Computed values

polar orthorhombic (Pca21) Hf₀.₅Zr₀.₅O₂ with Gd on 12.5% of the cation sites and Nb on 12.5% of the cation sites, σ = 0, Hf₁₂Zr₁₂Gd₄Nb₄O₆₄ SQS (one configuration), homogeneous P reversal through P4_2/nmc
functional: LDA
remark: the same calculation in r2SCAN+rVV10 missed its lab check; real films switch at far lower fields
intrinsic coercive field from the path's steepest slope (forward): 8.3 MV/cm
intrinsic coercive field from the path's steepest slope (backward): 9.5 MV/cm

zinc-blende GaAs [F-43m], interstitial Na, charge +1
functional: r²SCAN
on-site force constant of Na (in any direction): 5.9 eV/Å²

bare Ru(0001) surface, reaction Ru(EtCp)(NC4H4) → C11H12NRu* + H* (by C-H scission; Ru(EtCp)(NC4H4) = (ethylcyclopentadienyl)(pyrrolyl)ruthenium) at a full inhibitor layer of butanethiol (bound by BuSH → C4H9S* + ½ H2; 5.7 per nm²), 1.57 nm² periodic slab, gas held at 10 Pa
functional: transition-state theory on optB88-vdW//r2SCAN+rVV10
remark: not checked against measurements; from a constrained structure, not a true saddle; the final products' energy is unknown; the inhibitors move aside, over an unknown barrier; with estimated vibrations
log10 of the net rate per site in s⁻¹, ignoring competing reactions (150 °C): -61.3
log10 of the net rate per site in s⁻¹, ignoring competing reactions (250 °C): -49.9
log10 of the net rate per site in s⁻¹, ignoring competing reactions (350 °C): -42.1

melt-quenched amorphous InGaZnO₄ (quench rate 270 K/ps), O atom (bonded to 3 In and 1 Zn; 3.53 Å from the defect) at interstitial H (charge +1; as a hydroxyl; nearest metals In at 2.5 Å, Zn at 2.5 Å, Zn at 2.7 Å, Zn at 2.7 Å and In at 2.7 Å)
functional: LAK on r2SCAN geometries
remark: such values missed their lab check; a learned potential made the glass
quadrupole coupling C_Q of ¹⁷O: 1.69 MHz

aqueous [ZnCl(OH)(H2O)2], tetrahedral, singlet
functional: ωB97M-V/SMD//B3LYP-D4 with 12 explicit outer waters
total intrinsic atomic orbital charge on the outer waters: 0.08 e

bare Cu(111), reaction HfCp(NMe2)3 → Hf(C5H5)(NMe2)2* + NMe2* (HfCp(NMe2)3 = (cyclopentadienyl)tris(dimethylamido)hafnium) at a full inhibitor layer of diethyl sulfide (bound by Et2S → C4H9S* + ½ H2; 2.7 per nm²), less one molecule per cell,, 1.48 nm² cell, gas at 10 Pa
functional: transition-state theory on r2SCAN+rVV10
remark: not checked against measurements; an unconfirmed saddle; the inhibitors move aside, over an unknown barrier; the product can fall back, so it assumes a further step that takes 1 s; with estimated vibrations
log10 of the net rate per site in s⁻¹, ignoring competing reactions (150 °C): -17.5
log10 of the net rate per site in s⁻¹, ignoring competing reactions (250 °C): -17.5
log10 of the net rate per site in s⁻¹, ignoring competing reactions (350 °C): -17.4

amorphous Ga-Zn oxide (Ga:Zn = 1:5), O atom (bonded to 3 Zn; 2.60 Å from the defect) at interstitial H (charge -1; as H on metal; nearest metals Zn at 1.6 Å, Zn at 1.8 Å, Zn at 2.6 Å, Ga at 2.9 Å and Zn at 3.2 Å)
functional: r²SCAN
remark: not checked against measurements; a learned potential made the glass; usually not the lowest form at this charge; without the cell's charged background, about 0.2 eV higher per unit of positive charge; with the core hole its sign may differ
initial-state O 1s binding-energy shift (relative to its element's mean in the defect-free film): -1.31 eV
initial-state O 1s binding-energy shift (relative to the same atom without the defect): -0.37 eV

dangling bond on a Si atom with two Si-Ge bonds and one Si-Si bond near the interface of a HfO₂/SiO₂ gate stack on Si₀.₇₅Ge₀.₂₅(001) pseudomorphically strained to Si, 0.6 Å into the Si0.75Ge0.25 from interface 4, the lower (001) face of Si0.75Ge0.25 against SiO2, total charge 0, reaction: Si• + HF → Si-F + H
functional: HISS
remark: one path at one site in one model; the released atom ends up bonded, not free; not checked against measurements
energy of the initial state relative to the neutral dangling bond alone and HF in the gas: -0.07 eV
energy of the final state relative to the neutral dangling bond alone and HF in the gas: -0.02 eV
reaction energy from separated reactants to separated products: 0.46 eV

Ni(iPr-dad)2 adsorbed on Ni-terminated δ-Ni2Si(100) (axes b < a < c), iPr-dad: 1,4-diisopropyl-1,4-diazabutadiene
functional: r2SCAN+rVV10//rev-vdW-DF2
remark: the same calculation in rev-vdW-DF2 missed its lab check; may include the slab's own magnetism
adsorption energy (negative if bound): -2.90 eV
formation energy (against Ni(s), CH4(g), NH3(g) and H2(g)): 14.98 eV

wurtzite GaN [#186], V_{Ga}–Al_{Ga} center, charge -2, spin 1/2, about C1 symmetry, nucleus: Ga with 4 N at 1.92 to 1.95 Å, 1.93 Å from the atom with the most spin
functional: PBEsol on HSE06 geometries
remark: the isotropic part lacks core polarization
isotropic ⁶⁹Ga hyperfine coupling a: -72.1 MHz
axial ⁶⁹Ga hyperfine coupling b (A∥ = a + 2b): 2.93 MHz

NiAl [#221], freestanding 0.91-nm-diameter nanowire oriented along the [100] direction, wire stoichiometry Al₈Ni₈, 16 atoms in the 1D unit cell, temperature 300 K, axial current flow
functional: PBEsol on rescaled r2SCAN geometries
remark: not checked against measurements; functionals differ widely on its moments
ballistic conductance (Fermi level shifted by -0.2 eV): 9.73 G₀
ballistic conductance (Fermi level shifted by -0.1 eV): 10.5 G₀
ballistic conductance (Fermi level shifted by +0.1 eV): 9.65 G₀
ballistic conductance (Fermi level shifted by +0.2 eV): 8.39 G₀

decomposition of surface-bound Al(CH₃)BrCl to surface-bound AlBrCl and CH₃ on aluminum-terminated Al₃Ti(110)
functional: rev-vdW-DF2
remark: this method puts whole depositions too far uphill
reaction energy (each species adsorbed separately): 0.34 eV

amorphous In-Ga-Zn oxide (In:Ga:Zn = 1:2:1), Ga atom (bonded to 5 O; 2.42 Å from the defect) at interstitial H (charge -1; as a hydroxyl; nearest metals Ga at 2.4 Å, Zn at 2.5 Å, Zn at 2.5 Å, In at 2.6 Å and Ga at 2.8 Å)
functional: HSE06 on r2SCAN geometries
remark: such values missed their lab check; a learned potential made the glass; metals trap two of the electrons, and in HSE06 such forms are almost never as stable as charge +1
quadrupole coupling C_Q of ⁷¹Ga: -12.6 MHz

ZrN [#225], Moᵢ
functional: r²SCAN
remark: not checked against measurements
solution energy (against bulk Mo): 9.73 eV

(0001) face of β-Si₃N₄ bearing 6.0 NH₂ and 6.0 NH per 100 Å², reaction N-SiH3* + NH2 → N-SiH2* + NH3 (hydrogen abstraction by a radical; following N-H* + SiH3(NiPr2) → N-SiH3* + HNiPr2; the grafted Si is bonded to one NH of the surface), 1.50 nm² surface cell
functional: transition-state theory on r2SCAN+rVV10
remark: not checked against measurements
log10 of the rate of crossing the barrier in s⁻¹ (from the gas at 1 Torr, per free site, 100 °C): 4.5
log10 of the rate of crossing the barrier in s⁻¹ (from the gas at 1 Torr, per free site, 200 °C): 4.2
log10 of the rate of crossing the barrier in s⁻¹ (from the gas at 1 Torr, per free site, 300 °C): 4.1
log10 of the rate of crossing the barrier in s⁻¹ (from the gas at 1 Torr, per free site, 400 °C): 4.0

substitutional Cl at the Mo site 4.1 Å below the Si-terminated Mo₃Si(110) surface
functional: rev-vdW-DF2
remark: this method missed its lab check on pure metals
substitution energy (Cl taken from gaseous HCl minus ½ H2, Mo returned to solid Mo): 4.09 eV

the gas-phase dissociative ionization e⁻ + ZrMeF2 → ZrMeF⁺ + F + 2 e⁻
functional: ωB97M-V//ωB97X-D3(BJ)
remark: not checked against measurements
thermochemical threshold energy at 0 K: 13.56 eV

bare W(110) surface, reaction [C5H4N]* + HfCp2Me2 → Me* + [C5H4N]Hf(C5H5)2Me* (HfCp2Me2 = bis(cyclopentadienyl)dimethylhafnium) at a full inhibitor layer of pyridine (bound by pyridine → C5H4N* + ½ H2; 4.7 per nm²), 1.48 nm² surface unit cell
functional: r2SCAN+rVV10
remark: not checked against measurements
reaction energy (from the separated reactants to the adsorbed products): 1.39 eV

the transition state of the gas-phase reaction Ru(C6H6) + C6H5OH → RuH(OC6H5)(C6H6), singlet path; second reactant: a molecular model of a phenolic hydroxyl; surface modeled: an oxidised carbon mask, or a resist
functional: ωB97X-D3(BJ)
remark: another of the model's groups binds in the highest saddle, which may lie too low
H-O distance (breaking bond): 1.26 Å
H-O Mayer bond order (breaking bond): 0.45
Ru-H distance (forming bond): 1.70 Å
Ru-H Mayer bond order (forming bond): 0.50
Ru-O distance (forming bond): 2.20 Å
Ru-O Mayer bond order (forming bond): 0.36

diamond-cubic Ge, Sn_{Ge}–B_{Ge} center, at the measured lattice, charge -1, C3v symmetry, local vibrational mode: the highest of 2, 2-fold degenerate
functional: r²SCAN
share of the mode's kinetic energy (on the defect's B): 0.93
share of the mode's kinetic energy (on a Ge 2.13 Å from the defect's B, the highest in share of 3 such): 0.02
share of the mode's kinetic energy (on a Ge 2.13 Å from the defect's B, the 2nd highest in share of 3 such): 0.02
share of the mode's kinetic energy (on a Ge 2.13 Å from the defect's B, the 3rd highest in share of 3 such): 0.02

tin-doped o-ZrO₂ (Pbcn), dopant content 25% of cation sites, zero stress, one Zr₂₄Sn₈O₆₄ special quasirandom structure (SQS)
functional: r2SCAN+rVV10
mean Bader charge of Sn: 2.61 e
mean Bader charge of Zr: 2.70 e
mean Bader charge of O: -1.34 e

the reaction AlCpCl2* → AlCl2* + (Cp)* on Al-terminated Al3Ta(110)
functional: harmonic transition-state theory on RPBE//rev-vdW-DF2
remark: the saddle has no imaginary mode on a rigid slab
log10 of the forward rate constant in s⁻¹ (200 °C): 6.7
log10 of the forward rate constant in s⁻¹ (300 °C): 7.8
log10 of the forward rate constant in s⁻¹ (400 °C): 8.5
log10 of the backward rate constant in s⁻¹ (300 °C, per site at unit coverages): 8.8
log10 of the reaction probability per collision from the gas (300 °C): -0.6

the reaction SiBrCl3* → SiCl3* + Br* on Si-terminated tetragonal WSi2(112)
functional: RPBE//rev-vdW-DF2
energy of the transition state relative to the gas-phase reactant: 0.87 eV

paratellurite (TeO₂), Ru_{Te}
functional: HSE06
remark: this charge state isn't settled
distance from the Ru atom to its nearest neighbour, O (charge +4): 1.66 Å
displacement of the Ru atom from the lattice site (charge +4): 0.12 Å
distance from the Ru atom to its nearest neighbour, O (charge +3): 1.69 Å
displacement of the Ru atom from the lattice site (charge +3): 0.37 Å
distance from the Ru atom to its nearest neighbour, O (charge +1): 1.75 Å
displacement of the Ru atom from the lattice site (charge +1): 0.27 Å

c-Si, Nᵢ–Sb_{Si} center, charge 0, Cs symmetry, local vibrational mode: the 2nd highest of 3
functional: PBEsol at r2SCAN's lattice
harmonic wavenumber (64-site cell, one k-point): 666 cm-1

zinc blende InAs [#216], Sb_{In}, q = +2, without phonon-carrier scattering
functional: PBEsol (partly with r2SCAN force constants) + T-matrix and Boltzmann transport
remark: the same calculation in r2SCAN missed its lab check on dopants that give free carriers; the defect's scattering is probably a little low; the host's gap nearly or wholly closes in this functional
threshold defect concentration (lowering the lattice thermal conductivity at 300 K by 10%): 3.3e+19 cm⁻³
threshold defect concentration (lowering the lattice thermal conductivity at 300 K by 50%): 9.1e+20 cm⁻³

zinc-blende GaSb [F-43m], Mn on Ga's site
functional: HSE06
remark: an unsure finite-size correction; spin-orbit coupling matters here, and is left out; may be too deep; less sure for a partly filled d or f shell; this method missed its lab check
transition level above valence band (0/-1): 0.10 eV
transition level below conduction band (0/-1): 0.78 eV

(Zn, Si)-codoped w-AlN with Zn on 16.7% and Si on 16.7% of cation sites, (0001)-oriented film at -1% biaxial strain, single Al₃₂Zn₈Si₈N₄₈ special quasirandom structure
functional: r2SCAN+rVV10
mean Born effective charge of N (perpendicular to c): -2.54 e
mean Born effective charge of N (along c): -2.67 e

dissociative electron attachment to gas-phase CCl₂I₂ yielding Cl⁻ and CClI₂
functional: CCSD(T)//ωB97X-D3(BJ)
remark: not checked against measurements
thermochemical threshold energy at 0 K: -0.71 eV

the aqueous cleavage of the In-P bond of In(OH)2(H2O)-PH2 (a cluster model of InP) by water, 2 further explicit waters, in pure water, hydrolysis
functional: LC-ωPBE-D3(BJ)/SMD//B3LYP-D4
remark: this method missed its lab check; the metal has fewer neighbors than in many solids, so may react far more easily than its film; the metal may hold too few waters; ωB97M-V's barriers on metals are below measured ones
Gibbs energy barrier at 25 °C (largest rise from the reactants or any minimum reached first): 78.4 kJ/mol
log10 of the Eyring rate per bond in s⁻¹ (25 °C, in pure water): -0.9

CuAl₂ [#140], interstitial C paired with Ti substituting for Al, θ phase structure, 96-site supercell, 2.01 Å apart, sharing 2 host neighbours, C beside 2 Al and 2 Cu
functional: r²SCAN
remark: not checked against measurements; the interaction reaches far, so further shells and periodic images may matter
binding energy (positive if they attract): 0.126 eV

gaseous c-C3F6O⁺, doublet, rearranged, cation of: hexafluoropropylene oxide
functional: ωB97X-D3(BJ)
least positive Hirshfeld charge on one F atom: -0.05 e
most positive Hirshfeld charge on one F atom: 0.10 e
least positive Hirshfeld charge on one C atom: 0.17 e
most positive Hirshfeld charge on one C atom: 0.47 e
Hirshfeld charge on the O atom: -0.02 e
lowest Hirshfeld spin population on one F atom: 0.00